Calculated properties

aluminium nitride, Vac_Al-Vac_N associate, charge +3, spin 3/2, about Cs symmetry, nucleus: Al with 4 N at 1.87 to 1.88 Å, 1.88 Å from the atom with the most spin by PBEsol on HSE06 geometries (remark: a state with opposed spins is lower; the ground state is unsure; the isotropic part lacks core polarization) → isotropic ²⁷Al HFCC -8.76 MHz, axial part b of the aluminum-27 hyperfine interaction (A∥ = A_iso + 2b) 0.38 MHz
corundum (aluminium oxide), Vac_Al, charge -1, spin 1, about C1 symmetry, nucleus: Al with 6 O at 1.82 to 1.97 Å, 1.93 Å from the atom with the most spin by HSE06 (remark: the isotropic part lacks core polarization) → isotropic ²⁷Al HFCC -11.4 MHz, axial part b of the aluminum-27 hyperfine interaction (A∥ = A_iso + 2b) 0.65 MHz